indium gallium oxide (amorphous, 1 In per 1 Ga), Ga atom (neighbours O at 1.85, 1.86, 1.94 and 2.05 Å; H at 1.80 Å; nearest metal Ga at 2.91 Å; 1.6 Å from the defect) at an O vacancy holding one H (charge +1; as H on metal; the missing O was bonded to 1 In and 2 Ga; nearest metals Ga at 1.6 Å, In at 2.1 Å, Ga at 2.1 Å, In at 3.5 Å and Ga at 3.7 Å); r2SCAN (remark: such values missed their lab check; a learned potential made the glass); gallium-71 quadrupolar coupling C_Q -14.7 MHz; quadrupole asymmetry parameter η 0.70
amorphous Ga-Zn oxide (Ga:Zn = 1:2), Ga atom (bonded to 5 O; 3.47 Å from the defect) at an O vacancy (charge +2; the missing O was bonded to 4 Zn; nearest metals Zn at 2.4 Å, Zn at 2.5 Å, Zn at 2.7 Å, Zn at 2.8 Å and Zn at 3.2 Å); r2SCAN (remark: such values missed their lab check; a learned potential made the glass; the sign means little, as η is near 1); gallium-71 quadrupolar coupling C_Q 18.4 MHz; quadrupole asymmetry parameter η 0.94